FeAs$_{2}$ in Pnnm, no. 58, (010) face, film thickness 17.6 Å
functional: rSCAN
remark: doubtful
ionization energy: 5.1 eV

Hg$_{2}$SSe in P3m1, no. 156, (11$\bar{2}$0) face, film thickness 6.4 Å
functional: PW91
ionization energy: 5.6 eV

In$_{2}$AlAs$_{2}$Sb in Imm2, no. 44, (100) face, film thickness 8.7 Å
functional: HSE06+D3(BJ)
ionization energy: 5.3 eV

1T-SnSe$_{2}$, 2D form, 2 monolayers
functional: r2SCAN+rVV10
ionization energy: 6.3 eV

HfSiO4 in F-43m, (110) surface, 8.7 Å film
functional: PBE0@PBE
ionization energy: 7.6 eV

SrBiS$_{2}$F, 2D form
functional: optB86b-vdW
ionization energy: 5.4 eV

AlBNP in P3m1, (11-20) surface, 9.5 Å film
functional: r²SCAN
ionization energy: 5.2 eV

SrGaSiH in P3m1, no. 156, (11$\bar{2}$0) face, film thickness 8.4 Å
functional: HSE06@PBE
ionization energy: 4.2 eV

CdZnSSe in P3m1, no. 156, (11$\bar{2}$0) face, film thickness 8.2 Å
functional: PBE
ionization energy: 5.9 eV

PbSnS2 in R-3m, (11-20) surface, 8.4 Å film
functional: LDA
ionization energy: 4.8 eV

4H-GaSe, 2D form, 3 monolayers
functional: HSE06
ionization energy: 5.7 eV
measured: GaSe (phase not stated): ionisation energy 5.4 eV

anatase HfO$_{2}$, (001) face, film thickness 7.8 Å
functional: HSE06@PBE
ionization energy: 7.1 eV

ZrGeTe$_{4}$ in Cmc2$_{1}$, no. 36, 2D form, layer number N = 1
functional: LDA
ionization energy: 4.9 eV

Li$_{2}$PdO$_{2}$ in Immm, no. 71, (010) face, film thickness 5.7 Å
functional: r²SCAN
ionization energy: 4.3 eV

monoclinic InGaO$_{3}$ in C2/m, no. 12, (001) face, film thickness 5.9 Å
functional: r²SCAN
ionization energy: 6.9 eV

CdO in F-43m, (110) surface, 10.9 Å film
functional: PBE+D3(BJ)
ionization energy: 5.7 eV